{"compound": "amorphous InGaZnO4", "system": "Ga atom (bonded to 4 O; 3.71 Å from the defect) at interstitial H (charge +1; as a hydroxyl; nearest metals In at 2.5 Å, In at 2.7 Å, In at 2.7 Å, Ga at 2.7 Å and Ga at 2.8 Å)", "method": "HSE06 on r²SCAN geometries", "remark": "such values missed their lab check; a learned potential made the glass", "quadrupole coupling C_Q of ⁷¹Ga [MHz]": 17.7}